{"compound": "monoclinic gallium oxide", "system": "Re(Ga), charge +2, spin 1, on the Ga site with 6 O at a mean 2.00 Å, about C1 symmetry, nucleus: O with 2 Ga at 1.87 to 2.01 Å and 1 Re at 1.98 Å, 1.98 Å from the atom with the most spin", "method": "r2SCAN on HSE06 geometries", "quadrupole coupling eQVzz/h of ¹⁷O [MHz]": 4.89, "net spin on the atom (in its Voronoi cell) [electrons]": 0.139}
{"compound": "monoclinic P21/c Hf0.5Zr0.5O2 with 3.12% Sr substitution on the cation sublattice and, on the O sublattice, 1.56% charge-compensating plus 3.12% uncompensated vacancies", "system": "σ = 0, single SQS configuration, Zr16Hf15SrO61", "method": "PBEsol", "remark": "not checked against measurements", "shortest edge of the pseudocubic cell [Å]": 5.112, "middle edge of the pseudocubic cell [Å]": 5.204, "longest edge of the pseudocubic cell [Å]": 5.274}
{"compound": "wurtzite GaN with Mg on 8.33% of the cation sites and Si on 8.33% of the cation sites", "system": "(0001) film at -2% biaxial strain, one quasi-random Ga40Mg4Si4N48 cell, uniform polarization reversal through the layered hexagonal structure", "method": "r2SCAN+rVV10", "volume per cation site (at the transition state) [Å³]": 21.69, "c/a ratio (at the transition state)": 1.672, "computed band gap (at the transition state) [eV]": 2.35}
{"compound": "Si–Si bond scission by OH⁻ in water for the silicon model cluster Si(SiH3)(OH)2–SiH3", "system": "1 further explicit water, etchant at 1 mol/L, associative path", "method": "ωB97M-V/SMD//B3LYP-D4", "remark": "this method missed its lab check; with so few waters the separated reactants lie too high, so the etchant seems too reactive", "electronic energy of the product complex relative to the separated reactants [kJ/mol]": -186.4}
{"compound": "Si3H8* → SiH3SiHSiH3* + H* step on Si-terminated TaSi2(10-12) at a CH3 precoverage of 7.9 nm⁻²", "system": "supercell area of 1.53 nm²", "method": "harmonic transition-state theory on r2SCAN+rVV10//rev-vdW-DF2", "remark": "the same calculation in rev-vdW-DF2 missed its lab check on clean surfaces' barriers; the layer has a lower arrangement that the search missed; the saddle has no imaginary mode on a rigid slab; the surface itself rearranges; counts from the reactant's rearranged layer; the top may be too high, as its layer is in a higher form than the reactant's; any barrier to entering the layer is left out; the saddle is mainly another motion than the bond's breaking; further bonds break past the saddle", "log10 of the reaction probability per collision from the gas (300 °C, if the layer doesn't block it)": -18.1}
{"compound": "non-crystalline In-Ga oxide of metal composition In:Ga = 1:5", "system": "O atom (bonded to 2 In and 2 Ga at 1.91 to 2.19 Å), no defects, quench #6", "method": "HSE06 on r2SCAN geometries", "remark": "such values missed their lab check; a learned potential made the glass", "quadrupole coupling C_Q of ¹⁷O [MHz]": 4.11}
{"compound": "non-crystalline Ga-Zn oxide of metal composition Ga:Zn = 1:1", "system": "O atom (bonded to 2 Ga and 2 Zn at 1.87 to 2.10 Å), no defects, quench #8", "method": "r2SCAN", "remark": "such values missed their lab check; a learned potential made the glass", "quadrupole coupling C_Q of ¹⁷O [MHz]": -1.96, "field-gradient asymmetry η": 0.81}
{"compound": "ZnInGaO4 (indium gallium zinc oxide)", "space_group": "R3m", "system": "Rh(In), ordered model, q = 0, defect density 1e20 cm⁻³, orientational average", "method": "HSE06 (partly with r2SCAN force constants) + T-matrix and Boltzmann transport", "remark": "the same calculation in r2SCAN missed its lab check; the real, disordered material conducts heat much less well", "lattice thermal conductivity at 300 K (with only the defect's mass change) [W/(m K)]": 24.6, "lattice thermal conductivity at 300 K (with only the defect's force-constant change) [W/(m K)]": 23.5}
{"compound": "the gas-phase ligand exchange YCl3 + SiH2Cl2 → YHCl2 + SiHCl3", "method": "ωB97M-V//ωB97X-D3(BJ)", "remark": "not checked against measurements", "transition-state enthalpy at 298 K (relative to the separated reactants, singlet path, step 1 of 2) [kJ/mol]": 36.8}
{"compound": "amorphous In-Zn oxide (In:Zn = 1:1)", "system": "O atom (bonded to 2 In and 2 Zn; 3.29 Å from the defect) at interstitial H (charge -1; as H on metal; nearest metals Zn at 1.6 Å, Zn at 1.7 Å, In at 3.3 Å, Zn at 3.5 Å and In at 3.6 Å)", "method": "HSE06 on r2SCAN geometries", "remark": "such values missed their lab check; a learned potential made the glass; usually not the lowest form at this charge", "quadrupole coupling C_Q of ¹⁷O [MHz]": 3.14}
{"compound": "initially bare ZrN(100) after substitution of 1.2 N per nm², each by 3 F", "system": "removal of one surface atom as ZrF(g), 0.84 nm² supercell", "method": "RPBE//r2SCAN+rVV10", "remark": "not checked against measurements; an upper bound", "removal energy (at the easiest site found, with any ligands taken from the surface) [eV]": 7.29}
{"compound": "clean Co(0001)", "system": "band of the skeletal bend at CH bonded to two C and Co (mixed with the Co-C stretch of CH bonded to two C and Co; the lower in wavenumber of 2 such; one mode per cell) at the reacting site after the step aniline → NHPh* + H* (aniline dissociates at a bond to H), 0.8 nm² surface cell", "method": "r2SCAN+rVV10", "remark": "not checked against measurements; the product may have lower forms", "infrared intensity (per cell, field normal to the surface) [km/mol]": 0.1}
{"compound": "orthorhombic antipolar polymorph of ZrO2 with Pbca symmetry", "system": "lattice-matched to the polar phase's (011) plane under +2% biaxial strain, in its own preferred orientation by energy", "method": "PBEsol", "remark": "not checked against measurements", "shortest edge of the pseudocubic cell [Å]": 5.024, "middle edge of the pseudocubic cell [Å]": 5.090, "longest edge of the pseudocubic cell [Å]": 5.362}
{"compound": "monoclinic (P21/c) HfO2 with Mg on 3.12% of the cation sites and Nb on 6.25% of the cation sites", "system": "stress-free, one quasi-random Hf29Nb2MgO64 cell", "method": "PBEsol", "remark": "not checked against measurements", "mean optical permittivity": 5.05}
{"compound": "α-cristobalite SiO2(101) with 4.9 single silanols per nm²", "system": "reaction O-GaEt2* + H2 → O-GaHEt* + C2H6 (co-reactant's ligand exchange; following O-H* + GaEt3 → O-GaEt2* + C2H6; the grafted Ga is bonded to one O and one OH of the surface), 1.63 nm² cell", "method": "r2SCAN+rVV10", "highest occupied level of the slab (before the step, relative to vacuum) [eV]": -6.14, "lowest unoccupied level of the slab (before the step, relative to vacuum) [eV]": -1.47, "change in the cell's outward dipole (at the transition state, from the surface before the step) [e Å]": 0.20}
{"compound": "substitutional Zn on an Hf site near the amorphous HfO2/amorphous InGa3Zn2O8 interface", "system": "site in the amorphous HfO2 film, 1.0 Å off interface 1, CN = 5 (O)", "method": "HSE06", "remark": "one site in one model; a metastable level; not converged with the cell's size; this method missed its lab check; includes rebonding", "vertical level above valence band of amorphous InGa3Zn2O8 (charge -1 to -2) [eV]": 3.53, "relaxation energy after the vertical transition (charge -1 to -2) [eV]": 2.08, "mass-weighted displacement ΔQ between the charge states (-1/-2) [amu^½ Å]": 10.4}